- Ta3AlC2 (P63/mmc), zirconium at the tantalum position (3-fold site), with 5.56% zirconium: DFT (r2SCAN) near-Fermi-level density of states (DOS, window half-width ≈ 0.4 eV) 0.217 states/eV per atom
- matlockite-type BaFCl (P4/nmm), S substituting for Cl, 1 in 8: HSE06@PBE theoretical largest energy gap near the Fermi level 3.656 eV, theoretical energy gap between occupied and unoccupied states 1.897 eV, total magnetic moment per cell 1 μB, maximum local spin moment 0.435 μB
- ordered Sn0.5Ge0.5O2 (P21/c), phosphorus at the oxygen position (next to 2 Ge and 1 Sn), with 6.25% phosphorus: DFT-PBE (remark: doubtful) average nearest-neighbor distance at the 3-coordinate dopant site 2.147 Å, relative change in mean atomic volume 15.34 %
- HfZrSi2C4 (Cm): DFT-PBEsol CBM effective mass 0.69 mₑ
- In2CS (R3m), (11-20) slab, 3.8 Å slab: DFT-PBEsol average nearest-neighbor distance 2.203 Å, film thickness (nucleus to nucleus) 2.191 Å, minimum nearest-neighbour distance 2.110 Å
- AgSbS3 (C2/m): PET-MAD-S 1.6 (machine-learned potential) E_f -0.1 eV/atom
- Pb3HgSeTe3 (Amm2): DFT (LDA) E_f -0.3 eV/atom
- NaAg2SbS4 (I-42m), (100) slab, 12.1 Å slab: DFT (LDA) surface energy γ 0.4 J/m²
- ordered Sb2Se2.5S0.5 (Pmn21): PBE+D3(BJ) harmonic mean of the directional hole effective masses 0.982 mₑ, ΔE_mix vs. Pnma Sb2Se3 and Pnma Sb2S3 3.774 meV per atom
- Cd8TeSe6S (F-43m): DFT-PBE harmonic mean of the directional hole effective masses 0.142 mₑ, ΔE_mix vs. P-43m Cd4Se3S and P-43m Cd4TeSe3 5.415 meV per atom
- Ga4Al2P3As3 (P3m1), neutral Al-on-P antisite (site 3 of 3), 36-atom cell, from the pure elements: DFT (LDA) (remark: doubtful) defect formation energy 3.1 eV
- FeTi2P2Cl2 (Cm): PET-OMat-S (machine-learned potential) volume per atom 19 Å³ per atom
- ordered Mg0.5Zn0.5O (P4/mmm): DFT-PBEsol ΔE_mix vs. Fm-3m ZnO and Fm-3m MgO -7.583 meV per atom, modulus of rigidity (Hill average) 105.4 GPa, E_VRH 264.0 GPa, Poisson's ratio (Voigt–Reuss–Hill average) 0.252, aggregate compressional wave velocity VP 7.749 km/s, transverse sound velocity vt of the polycrystalline aggregate 4.462 km/s
- CuPt-ordered Al0.5Ga0.5As, (11-20) slab, 10.0 Å slab: HSE06@PBE electron affinity (EA) 4.1 eV
- In2GaAlSe6 (Cm): PBE+D3(BJ) theoretical minimum direct band gap 1.213 eV
- TaNbAsP (Pc): DFT (r2SCAN) minimum nearest-neighbour distance 2.546 Å